Computed values

Zr2GaC MAX phase, dilute Au impurity by DFT (r2SCAN) => enthalpy of solution of Au substituting for Ga -0.31 eV, enthalpy of solution of Au substituting for Ga at the solubility limit 0.40 eV, volume change per Au atom substituting for Ga 0.8 Å^3